Simulation summary

Calculations on the reaction O-H* + Ru(dmbd)(CO)3 → O-Ru(CO)3(dmbd·H)* (Ru(dmbd)(CO)3 = tricarbonyl(2,3-dimethylbutadiene)ruthenium) on methylated amorphous SiO2 (a model of SiOCH), with 2.8 Si-CH3 and 1.4 OH per nm² (1.45 nm² cell) with r2SCAN+rVV10 (remark: one patch of a glass that a learned potential made; the slab may have a lower form) yield an interatomic distance across the newly formed H–C bond in the relaxed product of 1.08 Å and an interatomic distance across the newly formed Ru–O bond in the relaxed product of 2.06 Å. Calculations on an adsorbed tantalum cluster of 6 atoms on single-layer WSe2 (minimum-energy piled-up or vertical arrangement) with r2SCAN+rVV10 yield a smallest Ta-Ta separation within the cluster of 2.61 Å, a shortest distance to a surface Se atom of 2.56 Å, an overall charge state of the cluster from Bader charge analysis of 1.77 e, a net Hirshfeld spin moment of the cluster of 1.5 Bohr magnetons and a cluster adhesion energy referenced to the unrelaxed gas-phase cluster in its supported shape (positive means bound) of 5.34 eV. Calculations on [0001](10-10) slip in GaN (P63mc) (cut between adjacent atomic planes with a spacing of 1.84 Å) with r²SCAN (remark: not checked against measurements; a relaxation didn't converge; the crystal came apart on this path, so it's no barrier to slip) yield an unstable stacking-fault energy, relaxed only along the normal of 4343 mJ/m², a fraction of the full slip at which the generalized stacking fault energy peaks, relaxed only along the normal of 0.44 and a maximum restoring stress, relaxation along the plane normal only of 36.81 GPa. Calculations on a two-atom system of uncharged Al and Ag in free space (spin treatment: unrestricted, state: lowest found) with scalar-relativistic r2SCAN yield a mean-square total spin ⟨S²⟩ at a distance of 0.5 Å of 0.00, a mean-square total spin ⟨S²⟩ at a distance of 0.6 Å of 0.00, a mean-square total spin ⟨S²⟩ at a distance of 0.7 Å of 0.00, a mean-square total spin ⟨S²⟩ at a distance of 0.8 Å of 2.01, a mean-square total spin ⟨S²⟩ at a distance of 0.9 Å of 6.00 and a mean-square total spin ⟨S²⟩ at a distance of 1 Å of 2.16. Calculations on the reaction Ru(acac)3* + O* → Ru(acac)2* + CH3C(O)2CHC(CH3)O* on Ru(0001) precovered with 5.0 O per nm² (1.59 nm² cell, acac: acetylacetonate) with rev-vdW-DF2 (remark: the barrier may be far too high, as the path may not begin at the reactant's lowest pose; the barrier may be too low, as DFT didn't follow the whole path; DFT didn't follow the whole path) yield a transition-state Ru–O bond length for the bond being broken of 2.06 Å, a C–O distance in the transition state, forming bond of 1.76 Å, a ν‡ (magnitude of the imaginary frequency, fixed slab) of 321 cm^-1, a net Bader charge of the adsorbate at the transition state of -1.69 e and a ZPE correction to Ea,fwd of 0.02 eV. With r2SCAN+rVV10, we obtain for Ge2H6 adsorbed on OH-terminated amorphous Al2O3 (7.2 OH nm⁻²) (1.11 nm² supercell) (remark: includes a surface proton's move; one patch of a glass that a learned potential made; the slab has a lower form) a minimum adsorbate–surface H–H distance of 1.88 Å and a net Bader charge of the adsorbed molecule of 0.02 e. Calculations on an O atom (bonded to 1 Ga and 2 Zn; 3.13 Å from the defect) at interstitial H (charge -1; as a hydroxyl; nearest metals Zn at 2.5 Å, Zn at 2.5 Å, Zn at 2.7 Å, Zn at 3.2 Å and Zn at 3.6 Å) in amorphous InGaZnO4 of low density (5.53 g/cm³) with LAK on r2SCAN geometries (remark: such values missed their lab check; a learned potential made the glass; it may ionize in a larger cell; metals trap two of the electrons, and in HSE06 such forms are almost never as stable as charge +1; includes a lasting rearrangement of the glass) yield a ¹⁷O quadrupolar coupling constant C_Q of 4.61 MHz. Calculations on silicon-site iron (FeSi) in 4H-SiC (polytype 4H, site Si_h, defect charge q = 0, defect conc. 1E20/cm3, temp. 300 K, relaxation-time approx.) with r2SCAN + T-matrix and Boltzmann transport (remark: this method missed its lab check) yield a frequency below which phonons contribute 50% of κL of 3.4 THz and a phonon mean-free-path threshold below which 50% of heat conduction occurs of 1200 nm. With LAK on r2SCAN geometries, we obtain for an In atom (neighbours O at 2.05, 2.10, 2.15, 2.18 and 2.26 Å; nearest metal Zn at 3.06 Å; 5.45 Å from the defect) at an O vacancy (charge +1; the missing O was bonded to 3 Zn; nearest metals Zn at 1.9 Å, Zn at 1.9 Å, Zn at 2.5 Å, Zn at 3.0 Å and Zn at 3.0 Å) in amorphous mixed oxide of indium, gallium and zinc in the atomic proportions 1:1:4 (remark: a learned potential made the glass; it may ionize in a larger cell; this form is never the stable one in HSE06) a s-orbital spin population in the atom's PAW sphere of 0.004 electrons, a p-projected spin density integrated over the atomic PAW sphere of 0.002 electrons and a d-projected spin population within the atomic PAW sphere of 0.000 electrons. Calculations on adsorbed TaCl2 + adsorbed H → adsorbed TaCl + adsorbed HCl on Si-terminated TaSi2(10-12) with rev-vdW-DF2 yield a transition-state Ta–Cl bond length for the bond being broken of 3.35 Å, a Cl–H distance in the transition state, forming bond of 1.48 Å, a ν‡ (magnitude of the imaginary frequency, fixed slab) of 221 cm^-1, a net Bader charge of the adsorbate at the transition state of 0.30 e and a ZPE correction to Ea,fwd of -0.08 eV. With ωB97M-V//ωB97X-D3(BJ), we obtain for the gas-phase dissociative ionization e⁻ + MoMe6 → MoMe5⁺ (rearranged) + CH3 + 2 e⁻ (remark: not checked against measurements) a thermochemical threshold at 0 K of 7.34 eV. With r²SCAN, we obtain for an O atom (bonded to 2 In and 2 Ga; 2.71 Å from the defect) at an O vacancy holding one H (charge +1; as H on metal; the missing O was bonded to 3 In and 1 Ga; nearest metals Ga at 2.0 Å, In at 2.3 Å, In at 2.4 Å, In at 2.5 Å and In at 2.9 Å) in amorphous mixed oxide of indium, gallium and zinc in the atomic proportions 3:1:1 (remark: not checked against measurements; a learned potential made the glass; without the cell's charged background, about 0.2 eV higher per unit of positive charge; with the core hole its sign may differ) an initial-state ΔBE(O 1s) vs. the O mean in the defect-free film of 0.43 eV and an initial-state contribution to the O 1s binding energy shift, referenced to the same atom with no defect present of 0.32 eV. With transition-state theory on optB88-vdW//r2SCAN+rVV10, we obtain for the reaction MoO2Cl2 → MoO2Cl* + Cl* on OH-terminated amorphous TiO2 (4.1 OH nm⁻²) (supercell area 1.46 nm², p_gas = 10 Pa) (remark: r2SCAN+rVV10 missed its lab check on sticking probabilities; one patch of a glass that a learned potential made; the product can fall back, so it assumes a further step that takes 1 s; with estimated vibrations) a log10 of net reaction events per site per second at 150 °C, disregarding competing reactions of -2.9, a log10 of net reaction events per site per second at 250 °C, disregarding competing reactions of -4.9, a log10 of net reaction events per site per second at 350 °C, disregarding competing reactions of -6.4 and a log10 of net reaction events per site per second at 450 °C, disregarding competing reactions of -7.4. With r2SCAN+rVV10, we obtain for indium-site niobium (NbIn) in InP (remark: the spin is unsure) a N_unpaired (q = +2) of 0.0, a N_unpaired (q = +1) of 1, a N_unpaired (q = 0) of 2, a local magnetic moment on the Nb atom in charge state +1, within its PAW sphere of 0.67 Bohr magnetons and a local magnetic moment on the Nb atom in charge state 0, within its PAW sphere of 1.23 Bohr magnetons. Calculations on a C atom (in C2H5O; bonded to 2 H, O and C) of reacted MeCHO (turned into C2H5O (with H from the slab, on Si)) on H:Si0.5Ge0.5(100)-(2×1) with both atoms of every dimer singly H-terminated (adsorbate coverage of 0.82 per nm²) with HSE06 ΔSCF on r2SCAN+rVV10 geometries (remark: not checked against measurements; one random arrangement of the alloy; other products may be lower) yield a core-level C 1s binding-energy shift (relative to C bonded to H, O and C in gaseous MeCHO) of -3.28 eV. Calculations on the gas-phase dissociation AlMe2(CF3)⁻ → AlMe2⁻ + CF3 with ωB97M-V//ωB97X-D3(BJ) (remark: not checked against measurements) yield a D(0 K) of 3.31 eV. Calculations on tetragonal (P42/nmc) HfO2 with Mg on 6.25% of the cation sites and compensating vacancies on 3.12% of the O sites (stress-free, one quasi-random Hf30Mg2O62 cell) with DFT-LDA (remark: not checked against measurements; the tetragonal cell is distorted, and is tetragonal only on average) yield an average ion-clamped dielectric constant ε∞ of 5.02. With r2SCAN+rVV10, we obtain for N2 on the fully Si–H terminated Si(111) surface (molecular adsorption, coverage 0.87 nm⁻²) a net atoms-in-molecules (Bader) charge on the adsorbate of -0.01 e and an E_vac(after adsorption) − E_vac(before adsorption) of -0.01 eV. Calculations on MoO2Cl2 adsorbed on (0001) surface of wurtzite CoO bearing 5.7 bridging OH groups per square nanometre, representing cobalt native oxide (1.40 nm² supercell) with transition-state theory on HSE06-D3(BJ)//r2SCAN+rVV10 (remark: not checked against measurements; includes a rearrangement of the surface) yield an activation energy for molecular desorption from the Arrhenius equation at 250 °C of 2.98 eV, a lg(k_des/s⁻¹), molecular desorption, T = 150 °C of -17.9, a lg(k_des/s⁻¹), molecular desorption, T = 250 °C of -11.1, a lg(k_des/s⁻¹), molecular desorption, T = 350 °C of -6.5 and a lg(k_des/s⁻¹), molecular desorption, T = 450 °C of -3.2. Calculations on tricarbonyl(trimethylenemethane)ruthenium adsorbed on a full inhibitor layer of aniline (bound by aniline + OH* → C6H6N* + H2O; 4.2 per nm²), less one molecule per cell, on model native oxide of Cu: Cu2O(100), bridging OH coverage 5.6 per nm² (1.43 nm² supercell) with r2SCAN+rVV10 (remark: not checked against measurements) yield an energy change on adsorption of the intact molecule (negative if bound) of -0.67 eV. Calculations on AlF adsorbed on Al-terminated γ-TiAl(110) with r2SCAN+rVV10//rev-vdW-DF2 (remark: the same calculation in rev-vdW-DF2 missed its lab check on binding energies; the slab's lower magnetic state isn't used) yield a harmonic Gibbs free energy of adsorption at 10 Pa and 200 °C of -1.47 eV, a harmonic Gibbs free energy of adsorption at 10 Pa and 300 °C of -1.25 eV and a harmonic Gibbs free energy of adsorption at 10 Pa and 400 °C of -1.02 eV. Calculations on the reaction BuSH → SH* + C4H9* (BuSH = butanethiol) on pristine Cu(110) (1.08 nm² supercell) with r2SCAN+rVV10 (remark: not checked against measurements) yield an energy of the adsorbed products relative to the separated reactants of -2.13 eV. With transition-state theory on rev-vdW-DF2//r2SCAN+rVV10, we obtain for tetrakis(dimethylamido)hafnium adsorbed on a full inhibitor layer of methoxytrimethylsilane (bound by SiMe3(OMe) → SiC4H11O* + ½ H2; 2.7 per nm²), less one molecule per cell, on pristine W(110) (1.48 nm² supercell) (remark: not checked against measurements; its electronic state is in doubt; with estimated vibrations) an activation energy for molecular desorption from the Arrhenius equation at 250 °C of 0.85 eV, a lg(k_des/s⁻¹), molecular desorption, T = 150 °C of 9.0, a lg(k_des/s⁻¹), molecular desorption, T = 250 °C of 10.9 and a lg(k_des/s⁻¹), molecular desorption, T = 350 °C of 12.2. With r²SCAN, we obtain for an O atom (neighbours Ga at 1.88 Å (which has 4 O), Zn at 1.96 Å (4 O), Zn at 2.09 Å (4 O), Zn at 2.18 Å (4 O); 2.66 Å from the defect) at an O vacancy (charge +2; the missing O was bonded to 1 Ga and 2 Zn; nearest metals Zn at 2.3 Å, Zn at 2.6 Å, Zn at 2.7 Å, Zn at 2.7 Å and Ga at 3.1 Å) in amorphous Ga-Zn oxide (Ga:Zn = 1:5) (remark: such values missed their lab check; a learned potential made the glass; includes a lasting rearrangement of the glass) a ¹⁷O quadrupolar coupling constant C_Q of 3.70 MHz and an electric field gradient asymmetry parameter of 0.23. Calculations on an F atom (bonded to Ta of the surface; one of 2 alike) of reacted XeF2 (split into Xe (on Ta) and 2 × F (on Ta)) on bare cubic TaN(100), distorted (coverage 0.65 per nm²) with PBEsol ΔSCF on r2SCAN+rVV10 geometries (remark: its lab check passed, but had no case like this; the thin slab distorts; the surface is metastable, as it has a lower form; the slab is probably too thin, so it may be 0.4 eV off; other products may be lower) yield a F 1s BE (vs. EF, one-point calibration to experiment) of 684.30 eV. Calculations on the gas-phase dissociative electron attachment e⁻ + AlMe → Al + CH3⁻ with r2SCAN-D4//ωB97X-D3(BJ) (remark: not checked against measurements) yield a thermochemical threshold at 0 K of 2.93 eV. Calculations on a two-atom system of uncharged He and Ni in free space (head-on impact, CM-frame energies, lowest electronic state obtained) with scalar-relativistic r2SCAN (remark: not checked against measurements) yield a minimum interatomic separation R_min in a collision at 1000 eV of 0.2213 Å and a minimum interatomic separation R_min in a collision at 3000 eV of 0.1218 Å. Calculations on a pair made of tin-site aluminum and oxygen-site fluorine (AlSn–FO) in rutile SnO2 (charge 0, atom: O with 1 Al at 1.93 Å and 2 Sn at 2.06 to 2.07 Å, 1.9 Å from the defect) with HSE06 ΔSCF on r2SCAN geometries (remark: such values missed their lab check) yield an O 1s core-level shift (CLS) referenced to the ideal bulk crystal of -0.35 eV. Calculations on Ti substituting for Al at the metastable Σ5 (310)[001] symmetric tilt grain boundary in θ-CuAl2 (substituted for Al where the boundary is most open, one solute atom per 0.91 nm² of grain boundary) with r²SCAN (remark: not checked against measurements) yield a segregation energy E_seg (zero: solute substituting in bulk CuAl2, negative: bound) of -0.07 eV. Calculations on the reaction 2 Ni(iPr-dad)2(g) + SiCl4(g) → Ni2Si(s) + 4 CH3CN(g) + 10 C2H4(g) + 4 HCN(g) + 2 H2(g) + 4 HCl(g) (iPr-dad: 1,4-diisopropyl-1,4-diazabutadiene) with rev-vdW-DF2 (remark: this method missed its lab check, putting depositions too far uphill) yield a reaction energy without zero-point or thermal corrections of 19.84 eV, a Gibbs free energy of reaction at 200 °C and 1 bar partial pressure of each gas of 1.18 eV, a Gibbs free energy of reaction at 300 °C and 1 bar partial pressure of each gas of -2.22 eV and a Gibbs free energy of reaction at 400 °C and 1 bar partial pressure of each gas of -5.60 eV. Calculations on VO3 (C2/m) with RPBE//rev-vdW-DF2 (remark: not checked against measurements; has imaginary modes; open d shells are described poorly without a U) yield a harmonic formation enthalpy at 298 K relative to solid V and gaseous O2 at 1 bar of -1.838 eV/atom. With RPBE//rev-vdW-DF2, we obtain for C2H5 on Al/Sc-terminated Al3Sc(111) with 13.8 preadsorbed Al atoms/nm² (surface cell area 1.16 nm²) (remark: the same calculation in rev-vdW-DF2 missed its lab check on clean surfaces) a ΔEf [CH4(g)/H2(g) reference] of 1.68 eV and a change in adsorption energy relative to the clean surface (positive = weaker binding) of -0.02 eV.